r2SCAN+rVV10 with HSE06 band edges run on 2D heterostructure GeSe/SnS₂ (remark: unreliable, as it has next to no gap) finished: electron barrier from SnS₂ into GeSe = 1.298 eV
r2SCAN with hybrid band edges run on a-BeO/ML MoS₂ (remark: a learned potential made the glass; this method failed its lab check) finished: electron barrier from MoS₂ into BeO = 4.102 eV, hole barrier from MoS₂ into BeO = 2.145 eV
a dielectric-dependent hybrid + SOC run on LaScO3/KTaO3 on GdScO3(001) (remark: this method failed a lab check: barrier for electrons) finished: electron barrier from LaScO₃ into KTaO₃ = -2.581 eV
r2SCAN+rVV10 run on YF₃(010) [Pnma] grown on TaC(100) [Fm3̄m] (remark: this method missed its lab check) finished: normal component of the film's electronic dielectric tensor = 2.59
r2SCAN+rVV10 run on Fe(110) [Im3̄m] grown on InBO₃(101̄1) [R3̄c] finished: shortest distance across the interface = 1.96 Å, interface dipole potential = 0.63 eV
DFT (r2SCAN) run on interface between Ti₃Ir and ZnS(001) finished: interface energy per unit area = -0.02 J/m²
DFT (r2SCAN) run on interface between HfSi₂ and Si(001), with interfacial Ti finished: interface energy per unit area = 0.77 J/m²
DFT (r2SCAN) run on Pd₃Zr/a-ZrO₂ interface (remark: a learned potential made the glass) finished: work function of the separated electrode = 4.050 eV, unrelaxed work of adhesion = 2.080 J/m²
r2SCAN+rVV10 with HSE06 band edges run on NbAu₂(112̄0) [P6/mmm]/Zn₃Mo₂O₉(001) [P2₁/m] (remark: this method failed a lab check: a barrier's change between two metals on one substrate) finished: n-SBH = 1.63 eV, p-SBH = 2.78 eV
r2SCAN+rVV10 run on Fd-3m Fe3O4(100) on C2/m Al2O3(100) finished: shortest distance across the interface = 1.91 Å, interface dipole potential = -0.33 eV
r2SCAN+rVV10 run on Au(001) on LiF(001) (rock salt structure) (remark: this method failed a lab check: a work of adhesion's change between two substrates) finished: separation work = 0.41 J/m², interfacial work of adhesion (bounded above by 2γ of the metal) = 0.41 J/m², wetting angle = 135 deg
r2SCAN+rVV10 run on Pd₄S(001) [P4̄2₁c] grown on ScSb(100) [Fm3̄m] finished: ideal work of separation (W_sep) = 2.64 J/m², shortest distance across the interface = 2.51 Å, ΔΦ (Pd₄S relative to ScSb) = 0.52 eV
r2SCAN+rVV10 run on Cr(110) [Im3̄m] grown on ZrCoBi(110) [F4̄3m] (remark: this method failed a lab check: work of separation) finished: ideal work of separation (W_sep) = 3.41 J/m²
a dielectric-dependent hybrid + SOC run on Ba0.5Sr0.5ZrO3/Ba0.5Ca0.5HfO3 on Ba0.5Sr0.5ZrO3(001) (remark: this method failed a lab check: barrier for electrons) finished: electron barrier from Ba₀.₅Sr₀.₅ZrO₃ into Ba₀.₅Ca₀.₅HfO₃ = 0.487 eV
DFT (r2SCAN) run on Au₃Pt/a-Al₂O₃ interface (remark: a learned potential made the glass) finished: work function of the separated electrode = 5.319 eV, unrelaxed work of adhesion = 0.669 J/m²
r2SCAN+rVV10 run on film of CuAu(101) on Ni₂Si(210) (Co2Si structure) finished: separation work = 2.88 J/m², interfacial work of adhesion (bounded above by 2γ of the metal) = 2.81 J/m², interfacial spacing d = 1.84 Å
r2SCAN+rVV10 with HSE06 band edges run on Ba₄Sb₂O(101) [I4/mmm] deposited on BaTe(100) [Fm3̄m] finished: hole barrier from Ba₄Sb₂O into BaTe = 1.19 eV, electron barrier from BaTe into Ba₄Sb₂O = 0.10 eV
r2SCAN+rVV10 run on BeTe(110) [F4̄3m] deposited on ZnGeAs₂(110) [I4̄2d], coincidence cell 4 (remark: this method missed its lab check) finished: hole barrier from BeTe into ZnGeAs₂ = -0.32 eV, electron barrier from ZnGeAs₂ into BeTe = 1.12 eV
HSE06 + SOC run on In₀.₃₁₂₅Al₀.₁₈₇₅Ga₀.₅Sb/In₀.₄₃₇₅Al₀.₅₆₂₅As₀.₄₃₇₅Sb₀.₅₆₂₅ heterostructure (substrate: GaSb(001)) finished: electron barrier from In₀.₃₁₂₅Al₀.₁₈₇₅Ga₀.₅Sb into In₀.₄₃₇₅Al₀.₅₆₂₅As₀.₄₃₇₅Sb₀.₅₆₂₅ = -0.074 eV, hole barrier from In₀.₃₁₂₅Al₀.₁₈₇₅Ga₀.₅Sb into In₀.₄₃₇₅Al₀.₅₆₂₅As₀.₄₃₇₅Sb₀.₅₆₂₅ = 0.506 eV, calculated E_g(In₀.₃₁₂₅Al₀.₁₈₇₅Ga₀.₅Sb) = 0.676 eV, calculated E_g(In₀.₄₃₇₅Al₀.₅₆₂₅As₀.₄₃₇₅Sb₀.₅₆₂₅) = 1.108 eV
r2SCAN+rVV10 run on film of Ti(0001) on KMgF₃(110) (cubic perovskite structure) finished: interfacial spacing d = 1.52 Å
r2SCAN+rVV10 run on Ti₃SiC₂(0001) [P6₃/mmc] grown on GeTe(111) [Fm3̄m] finished: shortest distance across the interface = 2.73 Å, interface dipole potential = 0.52 eV
r2SCAN+rVV10 run on Cu(001) on Ni2B(112) (CuAl2 structure) finished: separation work = 3.74 J/m², interfacial work of adhesion (bounded above by 2γ of the metal) = 3.74 J/m², wetting angle = 32 deg, interfacial spacing d = 1.29 Å
r2SCAN+rVV10 with HSE06 band edges run on film of Ru(0001) on Sr-terminated SrZrO₃(101) (orthorhombic perovskite structure) finished: n-SBH = 2.00 eV
r2SCAN+rVV10 run on MoP₂(010) [Cmc2₁] grown on Cu₂CdSiSe₄(110) [Pmn2₁] finished: shortest distance across the interface = 2.20 Å, interface dipole potential = 0.12 eV
r2SCAN with HSE06 band edges run on interface between NiSi and InP(001) (remark: this method failed a lab check: a barrier's change between two contacts on one III–V crystal; this method failed a lab check: a barrier's change between two nitrides or other such compounds on Si or Ge) finished: n-SBH = 0.39 eV, p-SBH = 0.94 eV
DFT (r2SCAN) run on B_Si substitutional impurity at the ZrSi(001)∥Si(111) interface, 0.49 × 10¹⁴ atoms per square centimeter (remark: a nearly equal site gives another shift; an idealized interface; this method failed its lab check) finished: electron Schottky barrier height shift, doped minus undoped = 0.12 eV
DFT (r2SCAN) run on ReTi/a-ZrO₂ interface (remark: a learned potential made the glass) finished: work function of the separated electrode = 3.698 eV, unrelaxed work of adhesion = 3.923 J/m²
DFT (r2SCAN) run on interface between Pd₂Ga and GaN(0001̄) finished: interface energy per unit area = 1.68 J/m²
r2SCAN with HSE06 band edges run on interface between ScAs and AlGaSb₂(001) (remark: this method failed a lab check: a barrier's change between two contacts on one III–V crystal; this method failed a lab check: a barrier's change between two nitrides or other such compounds on Si or Ge) finished: n-SBH = 0.29 eV, p-SBH = 0.55 eV
r2SCAN+rVV10 with HSE06 band edges run on film of TiAl(101) on Pb-terminated PbTiO₃(100) (tetragonal perovskite structure) finished: n-SBH = 0.98 eV
DFT (r2SCAN) run on Bi on BAs(110) finished: interface energy per unit area = 1.16 J/m²
DFT (r2SCAN) run on crystalline PtTa on amorphous ZrO2 with 4.5 O/nm² between them (remark: a learned potential made the glass) finished: work function of the separated electrode = 5.744 eV, unrelaxed work of adhesion = 4.221 J/m²